- *CoHCl + *H → *CoCl + *H₂ on the mixed Al/Co-terminated CoAl(110) surface: optB88-vdW//rev-vdW-DF2 (remark: the same calculation in rev-vdW-DF2 missed its lab check; the program warned about an electronic state; only an estimate, as no saddle converged) E_act vs. separately adsorbed reactants 1.10 eV
- O₂ interstitial in melt-quenched amorphous InGaZnO₄ (quench rate: 270 K/ps), next to a void, where at charge 0 it settles as molecular O₂ in the triplet state, one O lacking metal bonds and the other forming a 2.59 Å bond to In: HISS (remark: a learned potential made the glass; not checked against measurements, and a related check on crystals missed; one site in one model) transition level (0/2-) below E_c 0.99 eV, acceptor level (0/-) below E_c 1.52 eV, double acceptor level (-/2-) below E_c 0.46 eV
- CH₃O adsorbate on Ir(211): rev-vdW-DF2 sum of net atomic Bader charges over the adsorbate -0.39 e, work function change upon adsorption at one adsorbate per 1.09 nm² -0.38 eV, upper end of the adsorbate's harmonic vibrational spectrum 3019 cm-1
- F-atom loss on electron ionization of gaseous AlOF₂ (products: AlOF⁺ + F + 2 e⁻): B2GP-PLYP-D3(BJ)//ωB97X-D3(BJ) (remark: not checked against measurements) thermodynamic threshold (T = 0 K) 15.21 eV
- amorphous Si3N4 with 4.3 NH2 and 4.3 NH per nm², O atom (in O2; bonded to O, and to Si of the surface) of reacted O2 (split into O (on N) and O (on Si)), coverage 0.86 per nm²: HSE06 ΔSCF on r2SCAN+rVV10 geometries (remark: not checked against measurements; one small patch, and a learned potential made the glass; the surface is metastable, as it has a lower form; other products may be lower; less sure, as electrons probably drifted into a level that the hole pulls down) O 1s binding energy shift relative to O bonded to 2 H in gas-phase H₂O -5.35 eV
- gas-phase ion-pair formation e⁻ + RhCp(N2) → Rh(N2)⁺ + Cp⁻ + e⁻: B2GP-PLYP-D3(BJ)//ωB97X-D3(BJ) (remark: not checked against measurements; a ground state's spin is unsure) thermodynamic threshold (T = 0 K) 8.74 eV
- ferroelectric Pca2_1 Hf₀.₅Zr₀.₅O₂(111) film sandwiched between Ru(0001) electrodes under short-circuit conditions, 6 cation planes thick, ordered alloy, hcp Ru strained to fit the film, abrupt single-domain model, polarization counted from cubic fluorite, with 1 O added for each outermost cation at its top interface, polarized away from the top interface: RPBE on r2SCAN+rVV10 geometries (remark: the same calculation in HSE06 missed its lab check) electron Schottky barrier height with polarization pointing away from the interface 2.34 eV, n-type Schottky barrier with polarisation pointing towards the interface 1.84 eV, E_F − E_V at the interface that the polarisation points away from 1.73 eV, hole Schottky barrier height with polarization pointing toward the interface 2.23 eV
- AlMe2Cl adsorbed on fluorinated α-Al2O3(0001), with 5.1 terminal F and 5.1 bridging F per nm², molecular adsorption, coverage 0.73 nm⁻²: rev-vdW-DF2//r2SCAN+rVV10 (remark: not checked against measurements) ΔE_ads relative to ½ [Al(CH3)2Cl]2(g) -0.91 eV